AgCu2MnS4 in I-42m, at 300 K | DFT-r2SCAN | frequency ω at which the normalized cumulative κL reaches 50%: 29 cm^-1 | frequency ω at which the normalized cumulative κL reaches 90%: 112 cm^-1
TiTl2O3 in Pnma, at 300 K | DFT-r2SCAN | frequency ω at which the normalized cumulative κL reaches 50%: 33 cm^-1 | frequency ω at which the normalized cumulative κL reaches 90%: 374 cm^-1
Lu2GeO5 in Pnma, at 600 K | DFT-r2SCAN | frequency ω at which the normalized cumulative κL reaches 50%: 49 cm^-1 | frequency ω at which the normalized cumulative κL reaches 90%: 149 cm^-1
ZrNBr in R-3m, at 600 K | r2SCAN+rVV10 | frequency ω at which the normalized cumulative κL reaches 50%: 75 cm^-1 | frequency ω at which the normalized cumulative κL reaches 90%: 182 cm^-1
Sm4N2S3 in C2/m, at 300 K | DFT-r2SCAN | frequency ω at which the normalized cumulative κL reaches 50%: 56 cm^-1 | frequency ω at which the normalized cumulative κL reaches 90%: 117 cm^-1
InAlO3 in Pnma, at 300 K | DFT-r2SCAN | frequency ω at which the normalized cumulative κL reaches 50%: 74 cm^-1 | frequency ω at which the normalized cumulative κL reaches 90%: 313 cm^-1
double perovskite InCa2SbO6, at 300 K | DFT-r2SCAN | frequency ω at which the normalized cumulative κL reaches 50%: 68 cm^-1 | frequency ω at which the normalized cumulative κL reaches 90%: 221 cm^-1
MgCuP4O12 in C2/c, at 600 K | DFT-r2SCAN | frequency ω at which the normalized cumulative κL reaches 50%: 58 cm^-1 | frequency ω at which the normalized cumulative κL reaches 90%: 436 cm^-1
Fe5O8 in C2/m, at 600 K | r2SCAN+U | frequency ω at which the normalized cumulative κL reaches 50%: 75 cm^-1 | frequency ω at which the normalized cumulative κL reaches 90%: 258 cm^-1
Cu2Ca3O5 in Immm, at 300 K | DFT-r2SCAN | frequency ω at which the normalized cumulative κL reaches 50%: 115 cm^-1 | frequency ω at which the normalized cumulative κL reaches 90%: 270 cm^-1
Sm3CuSiS7 in P63, at 300 K | DFT-r2SCAN | frequency ω at which the normalized cumulative κL reaches 50%: 41 cm^-1 | frequency ω at which the normalized cumulative κL reaches 90%: 101 cm^-1
Dy3LaS6 in P2_1/m, at 300 K | DFT-r2SCAN | frequency ω at which the normalized cumulative κL reaches 50%: 43 cm^-1 | frequency ω at which the normalized cumulative κL reaches 90%: 101 cm^-1
M-NbGdO4, at 300 K | DFT-r2SCAN | frequency ω at which the normalized cumulative κL reaches 50%: 67 cm^-1 | frequency ω at which the normalized cumulative κL reaches 90%: 295 cm^-1
ZnO2H2 in P2_12_12_1, at 300 K | DFT-r2SCAN | frequency ω at which the normalized cumulative κL reaches 50%: 43 cm^-1 | frequency ω at which the normalized cumulative κL reaches 90%: 84 cm^-1
orthorhombic BaGeO3, at 300 K | DFT-r2SCAN | frequency ω at which the normalized cumulative κL reaches 50%: 38 cm^-1 | frequency ω at which the normalized cumulative κL reaches 90%: 333 cm^-1
Pt2CoO6 in P-31m, at 300 K | r2SCAN+U | frequency ω at which the normalized cumulative κL reaches 50%: 90 cm^-1 | frequency ω at which the normalized cumulative κL reaches 90%: 181 cm^-1
PrSr2SbO6 in P2_1/c, at 600 K | DFT-r2SCAN | frequency ω at which the normalized cumulative κL reaches 50%: 56 cm^-1 | frequency ω at which the normalized cumulative κL reaches 90%: 267 cm^-1
Rb3AsSe4 in Pnma, at 300 K | r2SCAN+rVV10 | frequency ω at which the normalized cumulative κL reaches 50%: 20 cm^-1 | frequency ω at which the normalized cumulative κL reaches 90%: 60 cm^-1
WTaCa2N5 in Cmc2_1, at 600 K | DFT-r2SCAN | frequency ω at which the normalized cumulative κL reaches 50%: 76 cm^-1 | frequency ω at which the normalized cumulative κL reaches 90%: 259 cm^-1
TmPS in Pnma, at 300 K | DFT-r2SCAN | frequency ω at which the normalized cumulative κL reaches 50%: 71 cm^-1 | frequency ω at which the normalized cumulative κL reaches 90%: 163 cm^-1
RhBO3 in R-3c, at 600 K | DFT-r2SCAN | frequency ω at which the normalized cumulative κL reaches 50%: 120 cm^-1 | frequency ω at which the normalized cumulative κL reaches 90%: 219 cm^-1
CrCuAgF6 in C2/c, at 300 K | r2SCAN+U | frequency ω at which the normalized cumulative κL reaches 50%: 46 cm^-1 | frequency ω at which the normalized cumulative κL reaches 90%: 201 cm^-1
ScAsS3 in Pnma, at 600 K | r2SCAN+rVV10 | frequency ω at which the normalized cumulative κL reaches 50%: 64 cm^-1 | frequency ω at which the normalized cumulative κL reaches 90%: 157 cm^-1
RbBS3 in P21/c, at 300 K | DFT-r2SCAN | frequency ω at which the normalized cumulative κL reaches 50%: 63 cm^-1 | frequency ω at which the normalized cumulative κL reaches 90%: 258 cm^-1
SnPtS4 in C2/m, at 300 K | r2SCAN+rVV10 | frequency ω at which the normalized cumulative κL reaches 50%: 66 cm^-1 | frequency ω at which the normalized cumulative κL reaches 90%: 123 cm^-1
zircon-type ErPO4, at 300 K | DFT-r2SCAN | frequency ω at which the normalized cumulative κL reaches 50%: 71 cm^-1 | frequency ω at which the normalized cumulative κL reaches 90%: 159 cm^-1
YbBO3 in R-3c, at 300 K | DFT-r2SCAN | frequency ω at which the normalized cumulative κL reaches 50%: 60 cm^-1 | frequency ω at which the normalized cumulative κL reaches 90%: 155 cm^-1
SnVO5P in P-1, at 600 K | r2SCAN+U | frequency ω at which the normalized cumulative κL reaches 50%: 65 cm^-1 | frequency ω at which the normalized cumulative κL reaches 90%: 456 cm^-1
Al2Ti5C3 MAX phase, at 300 K | DFT-r2SCAN | frequency ω at which the normalized cumulative κL reaches 50%: 173 cm^-1 | frequency ω at which the normalized cumulative κL reaches 90%: 260 cm^-1
Rb6MgS4 in P63mc, at 300 K | r2SCAN+rVV10 | frequency ω at which the normalized cumulative κL reaches 50%: 25 cm^-1 | frequency ω at which the normalized cumulative κL reaches 90%: 49 cm^-1
RhZnCuO4 in Imma, at 300 K | DFT-r2SCAN | frequency ω at which the normalized cumulative κL reaches 50%: 63 cm^-1 | frequency ω at which the normalized cumulative κL reaches 90%: 144 cm^-1
La4O4Se2S in Amm2, at 600 K | DFT-r2SCAN | frequency ω at which the normalized cumulative κL reaches 50%: 64 cm^-1 | frequency ω at which the normalized cumulative κL reaches 90%: 335 cm^-1